Calculated properties

compound	space group	system	functional	energy of formation [eV]
InGa2Al3N6	Cm	neutral missing Al atom (VAl) (site 2 of 3), 24-atom cell, from the pure elements	PBE	8.8